Calculated properties

HSE06-D3(BJ)//r2SCAN+rVV10 run on (110)-oriented MgF2 surface, ligand transfer F* + SiHCl(CH3)2 → Cl* + SiHF(CH3)2, which hands Cl to a top Mg atom (originally bonded to 5 F), surface area of 1.58 nm² per cell (remark: not checked against measurements) finished: pre-reaction adsorption energy, negative for a bound state = -1.07 eV, energy of the adsorbed products relative to the separated reactants, before desorption = -0.65 eV
r2SCAN with HSE06 band edges run on sinoite (disilicon dinitride oxide), point defect Ti_i (remark: a lower state may be missing; less sure for a partly filled d or f shell; the host's gap may be too narrow; the guest may have taken a host atom's site) finished: (−/2−) charge transition level above the VBM = 5.34 eV, (−/2−) charge transition level below the CBM = 1.27 eV
r2SCAN+rVV10 with spin–orbit coupling run on iron atom replacing molybdenum next to a missing sulfur atom in a free-standing 2H-MoS2 monolayer (remark: such values missed their lab check) finished: (−/2−) charge transition level above the VBM = 2.40 eV, (−/2−) charge transition level below the CBM = -0.67 eV, vacuum-referenced (-1/-2) charge transition level = -3.72 eV
HSE06 hybrid DFT run on CuAu-type In0.5Ga0.5As, point defect Ga_As, overall spin moment 0 μB when the defect charge is 0, 1 μB when it is -1 (remark: such barriers missed their lab check, and real ones can be far lower) finished: classical barrier to electron trapping by the defect in charge state 0, from configuration-coordinate curves = 0.05 eV, Marcus electron-capture barrier, q = 0 = 0.05 eV, Eb (Marcus), hole capture, q = -1 = 0.14 eV
ωB97X-D3(BJ) run on bimolecular gas-phase exchange NbBr5 + Zn(C2H5)2 → Nb(C2H5)Br4 + Zn(C2H5)Br finished: Nb–Br interatomic distance for the bond that reacts in the first reactant = 2.45 angstrom, Mayer bond index for the Nb-Br bond that reacts in the first reactant = 1.16, Nb Hirshfeld charge (first reactant) = 0.61 e, length of the reacting Zn–C bond in the second reactant = 1.96 angstrom, Mayer bond index for the Zn-C bond that reacts in the second reactant = 0.97, Hirshfeld partial charge on the Zn atom of the second reactant = 0.48 e
ωB97X-D3(BJ) run on gaseous PtF6⁻, doublet, anion of: platinum hexafluoride finished: minimum Pt–F distance between central atom and ligand = 1.873 angstrom, largest Pt–F separation between centre and ligand = 1.924 angstrom, minimum F-Pt-F angle = 90 deg, largest fluorine–platinum–fluorine bond angle = 180 deg
HSE06 on r2SCAN+rVV10 geometries run on Ga-doped layered hexagonal AlN (66.7% of cation sites, layers held flat), no applied stress, one SQS realization with cell contents Ga32Al16N48 (remark: not checked against measurements) finished: VBO vs. wurtzite phase, anion-site alignment = 0.78 eV, conduction-band offset relative to the wurtzite phase, aligned at the anions = 0.07 eV
scalar-relativistic r2SCAN run on free pair of neutral lithium and mercury atoms, lowest electronic state found, positive when Hg carries the partial positive charge finished: μ(R = 0.9 Å) = -4.04 D, μ(R = 1 Å) = -3.73 D, μ(R = 1.1 Å) = -3.29 D, μ(R = 1.2 Å) = -2.99 D, μ(R = 1.3 Å) = -2.81 D, μ(R = 1.4 Å) = -2.72 D
RPA@PBEsol//r2SCAN+rVV10 run on O* on clean Pt(111), 0.94/nm² coverage finished: ΔE_ads (negative means binding) = -3.55 eV
ωB97M-V/SMD//B3LYP-D4 run on the first transition state in the aqueous oxidation of the Si-Si bond of SiH2(OH)-Si(GeH3)3 (a cluster model of SiGe) by H2O2, 3 further explicit waters, etchant at 1 mol/L, multistep oxidation; at this point: Si-O forms and 2 H transfers finished: Wiberg index of the scissile Si–Si bond to the leaving group = 0.88, partial charge on the central Si from IAO population analysis = 0.92 e, IAO-derived partial atomic charge on the Si being displaced = -0.11 e, Si-O WBO (bond being formed) = 0.43
HSE06//r2SCAN+rVV10 run on Si0.5Ge0.5(100)-(2×1), initially with one H on each dimer atom, in which 1.6 H per nm² have been swapped for I, surface area of 1.23 nm² per cell (remark: one random arrangement of the alloy; r2SCAN+rVV10 missed its lab check on level shifts) finished: vacuum level shift relative to the unmodified surface, referenced to the electrostatic potential deep in the slab = 0.56 eV
harmonic transition-state theory on optB88-vdW//rev-vdW-DF2 run on reaction RuCp2* → Ru(cyclo[CCHCHCHCH])(Cp)* + H* on Ru(0001) precovered with 3.8 NH per nm², in-plane cell area 1.59 nm² (remark: the same calculation in rev-vdW-DF2 missed its lab check on clean surfaces' barriers; may be too fast, as any rise to the separated fragments isn't counted) finished: base-10 logarithm of the forward reaction rate constant in s⁻¹ at 200 °C = 9.2, base-10 logarithm of the forward reaction rate constant in s⁻¹ at 300 °C = 9.9, base-10 logarithm of the forward reaction rate constant in s⁻¹ at 400 °C = 10.3
r2SCAN meta-GGA run on wurtzite GaN (P63mc), B on Ga's site next to interstitial H, charge +1, Cs symmetry, local vibrational mode: the 12th highest of 13, in a phonon gap finished: proportion of the vibrational mode's kinetic energy carried by an N neighbour 1.52 Å away from the B of the defect (greatest share of 3 such neighbours) = 0.25, proportion of the vibrational mode's kinetic energy carried by an N neighbour 1.52 Å away from the B of the defect (2nd greatest share of 3 such neighbours) = 0.25, KE(defect B)/KE(mode) = 0.20, fraction of the mode's kinetic energy on an N atom 1.52 Å from the defect's B (3rd largest fraction among 3 such atoms) = 0.08
transition-state theory on optB88-vdW//r2SCAN+rVV10 run on NH2-terminated α-cristobalite SiO2(101) (4.9 NH2/nm²), reaction NH2* + aniline → NHPh* + NH3, 1.63 nm² supercell, gas pressure 10 Pa (remark: not checked against measurements; the slab has a lower form; the surface is metastable, as it has a lower form) finished: Arrhenius desorption energy E_des of the gaseous product, T = 250 °C = 0.34 eV, common logarithm of k_des in s⁻¹ for the volatile product at 250 °C = 11.8
GGA-PBEsol run on bcc molybdenum, point defect Rh_Mo (remark: this method missed its lab check) finished: principal value of the isotropic elastic dipole tensor, P (positive = expansive) = -2.8 eV
r2SCAN meta-GGA run on rutile stannic oxide, point defect W_Sn, overall spin moment 0 μB when the defect charge is +2, 1 μB when it is +1 (remark: this method missed its lab check) finished: (2+/+) charge transition level above the VBM = 1.31 eV, (2+/+) charge transition level below the CBM = 0.47 eV
GGA-PBEsol run on C-for-Si substitution at the Ru(0001)/Si-terminated CoSi2(111) CSL interface, 0.86 nm² of interface per solute atom, supercell with 7:13 surface cells, rotation angle 5.2°, in-plane strains in Ru of 2% and 2% (remark: the same calculation in r2SCAN missed its lab check; an idealized interface, with no sites tried inside the Ru; the conductor would break within itself first) finished: solute-induced change in the work of separation per solute atom in the Rice-Wang model, solute on the Ru side after fracture (negative = embrittling) = -0.43 eV
rev-vdW-DF2 run on WI3(ads) → WI2(ads) + I(ads) on the W(110) surface finished: transition-state W–I bond length for the bond being broken = 3.67 angstrom, abs(ν_imag) at the TS, rigid slab = 37 cm^-1, net charge on the adsorbate at the saddle point (Bader partitioning) = -0.87 e, E_ZPE(TS) − E_ZPE(IS) = 0.00 eV
GGA-PBEsol run on Al-site Cl at the coincidence interface of NiAl(110) on O-terminated α-quartz SiO2(0001), areal solute density 1/1.74 nm⁻², commensurate 15:8 surface cells, θ = 30°, ε(SiO2) = 2.9%, 0.8% (remark: not checked against measurements; an idealized interface, with no sites tried inside the SiO2; the partner has distorted; a lower, rearranged form isn't counted; the solute relaxes over 1 Å off that site) finished: segregation energy at the most stable site, relative to a substitutional site in bulk NiAl (negative = favorable segregation) = -3.44 eV
PBEsol on r2SCAN+rVV10 geometries run on rutile-phase TiO2 containing 2 Sc in place of Ti and 1 vacant O site per 16 formula units, lowest-energy configuration found, relaxed to zero stress, space group P1, parent rutile axes with a ≤ b (remark: not checked against measurements; the rutile cell can't hold a distortion that may lower it) finished: average Born effective charge of Ti along the a axis = 5.72 e, average Born effective charge of Ti along the b axis = 5.72 e, Born effective charge along c averaged over all Ti ions = 6.91 e, average Born effective charge of Sc along the a axis = 4.28 e, average Born effective charge of Sc along the b axis = 4.27 e, Born effective charge along c averaged over all Sc ions = 5.07 e
PBEsol ΔSCF on r2SCAN geometries run on β-trisilicon tetranitride, O_N–O_i pair, charge -1, on the N site with 3 Si at 1.73 Å, atom: O with 2 Si at 1.64 Å, part of the defect (remark: such values missed their lab check) finished: O 1s core-level shift with respect to O_N in the +1 charge state = -2.68 eV
HSE06 on r2SCAN geometries run on InGaZnO4 in a low-density amorphous state at 5.53 g/cm³, O atom (bonded to 2 In, 1 Ga and 1 Zn; 2.84 Å from the defect) at an O vacancy (charge 0; the missing O was bonded to 2 In and 1 Ga; nearest metals Ga at 1.2 Å, In at 1.8 Å, In at 2.6 Å, Ga at 3.3 Å and Zn at 3.6 Å) (remark: such values missed their lab check; a learned potential made the glass) finished: oxygen-17 quadrupolar coupling C_Q = 3.75 MHz
r2SCAN + T-matrix and Boltzmann transport run on wurtzite zinc(II) oxide, point defect Li_Zn, -1 charge state, 1 × 10²⁰ defects per cm³, excluding scattering by free carriers, isotropic average (remark: this method missed its lab check on dopants that give free carriers; the defect's scattering is probably a little low) finished: relative decrease in lattice thermal conductivity κL at 300 K = 18 %, additional thermal resistivity at 300 K = 4.7 m K/kW
LAK on r2SCAN geometries run on InGaZnO4 (R3m) with Ti on 6.25% of the Ga sites (7.7×10²⁰ cm⁻³), crystal with Ga and Zn in separate layers, periodic array of neutral dopants, at the undoped r2SCAN lattice, no spin-orbit coupling (remark: not checked against measurements) finished: rms electron–defect scattering matrix element of the dopant multiplied by supercell volume Ω, for q = 0.60 Å⁻¹ at 1.09 eV from the conduction band edge = 67 eV Å³